Task: estimate the DFT-r2SCAN result for Mg4HfZrFe2Rh8 (space group I4/mmm) (remark: doubtful: it includes the strain energy of another functional's geometry).
Answer: energy of mixing from Mg2ZrFeRh4 and Mg2HfFeRh4 in the P4/mmm structure 0.276 meV/atom